* La8AgAl2 in Immm: r2SCAN occupation n_5d per La atom 2.3, EF-referenced center of mass of the occupied La 5d partial DOS -1.19 eV, occupation n_4f per La atom 0.1, EF-referenced center of mass of the occupied La 4f partial DOS -0.84 eV, occupation n_4d per Ag atom 9.7, EF-referenced center of mass of the occupied Ag 4d partial DOS -4.78 eV
* Al2La3Pt4 in C2/m: r2SCAN occupation n_3p per Al atom 2.0, EF-referenced center of mass of the occupied Al 3p partial DOS -3.25 eV
* Mg6O8VZn in P4/mmm: r2SCAN+U occupation n_3d per Zn atom 9.9, VBM-referenced center of mass of the occupied Zn 3d partial DOS -7.22 eV, occupation n_3d per V atom 3.6, VBM-referenced center of mass of the occupied V 3d partial DOS -1.31 eV, occupation n_2p per O atom 5.5, VBM-referenced center of mass of the occupied O 2p partial DOS -5.29 eV
* B2ZnZr2 in Cmmm: r2SCAN occupation n_4d per Zr atom 3.2, EF-referenced center of mass of the occupied Zr 4d partial DOS -2.26 eV, occupation n_3d per Zn atom 9.9, EF-referenced center of mass of the occupied Zn 3d partial DOS -7.19 eV, occupation n_2p per B atom 2.6, EF-referenced center of mass of the occupied B 2p partial DOS -3.59 eV
* CrPU in P21/m: r2SCAN occupation n_6d per U atom 2.7, EF-referenced center of mass of the occupied U 6d partial DOS -3.35 eV, occupation n_5f per U atom 3.2, EF-referenced center of mass of the occupied U 5f partial DOS -0.93 eV, occupation n_3d per Cr atom 5.1, EF-referenced center of mass of the occupied Cr 3d partial DOS -2.41 eV
* In2K2O5Rb4 in C2/m: r2SCAN occupation n_5p per In atom 1.2, VBM-referenced center of mass of the occupied In 5p partial DOS -2.29 eV, occupation n_2p per O atom 5.2, VBM-referenced center of mass of the occupied O 2p partial DOS -1.61 eV
* Co2PtZr in P4/mmm: r2SCAN occupation n_4d per Zr atom 3.2, EF-referenced center of mass of the occupied Zr 4d partial DOS -3.18 eV, occupation n_3d per Co atom 7.8, EF-referenced center of mass of the occupied Co 3d partial DOS -1.97 eV, occupation n_5d per Pt atom 8.9, EF-referenced center of mass of the occupied Pt 5d partial DOS -4.12 eV
* Rb2BaPaSe4 in P2/m: r2SCAN+rVV10 occupation n_4p per Rb atom 6.0, VBM-referenced center of mass of the occupied Rb 4p partial DOS -11.80 eV, occupation n_5p per Ba atom 6.0, VBM-referenced center of mass of the occupied Ba 5p partial DOS -13.21 eV, occupation n_6d per Pa atom 2.4, occupation n_5f per Pa atom 1.8
* Ge2Pd7Y in I4/mmm: r2SCAN occupation n_4d per Y atom 2.0, EF-referenced center of mass of the occupied Y 4d partial DOS -2.95 eV, occupation n_4d per Pd atom 9.3, EF-referenced center of mass of the occupied Pd 4d partial DOS -3.22 eV, occupation n_4s per Ge atom 1.4, EF-referenced center of mass of the occupied Ge 4s partial DOS -9.46 eV
* Ba2Zn3Ga4Ge in P-4m2: r2SCAN occupation n_5p per Ba atom 5.9, EF-referenced center of mass of the occupied Ba 5p partial DOS -13.42 eV, occupation n_3d per Zn atom 10, EF-referenced center of mass of the occupied Zn 3d partial DOS -7.37 eV, occupation n_4s per Ga atom 1.5, EF-referenced center of mass of the occupied Ga 4s partial DOS -5.95 eV
* Ba2BiNRh in P4/mmm: r2SCAN+rVV10 occupation n_6p per Bi atom 4.3, EF-referenced center of mass of the occupied Bi 6p partial DOS -1.55 eV, occupation n_2p per N atom 4.1, EF-referenced center of mass of the occupied N 2p partial DOS -3.88 eV
* AgCaCoP in P4/nmm: r2SCAN occupation n_3d per Co atom 8.0, EF-referenced center of mass of the occupied Co 3d partial DOS -2.24 eV, occupation n_4d per Ag atom 9.9, EF-referenced center of mass of the occupied Ag 4d partial DOS -4.88 eV, occupation n_3p per P atom 4.1, EF-referenced center of mass of the occupied P 3p partial DOS -4.34 eV
* Ge2Pd6Sb in P-62m: r2SCAN occupation n_5s per Sb atom 1.5, EF-referenced center of mass of the occupied Sb 5s partial DOS -10.69 eV, occupation n_5p per Sb atom 3.3, EF-referenced center of mass of the occupied Sb 5p partial DOS -4.90 eV
* GaRh5Ta2 in Pbam: r2SCAN occupation n_4p per Ga atom 2.4, EF-referenced center of mass of the occupied Ga 4p partial DOS -4.19 eV
* Sr2PdCuSb2 in P-6m2: r2SCAN+rVV10 occupation n_5p per Sb atom 4.4, EF-referenced center of mass of the occupied Sb 5p partial DOS -2.26 eV
* KCa2Fe4As4F2 in I4/mmm: r2SCAN occupation n_4p per As atom 4.2, EF-referenced center of mass of the occupied As 4p partial DOS -2.98 eV, occupation n_2p per F atom 5.8, EF-referenced center of mass of the occupied F 2p partial DOS -6.77 eV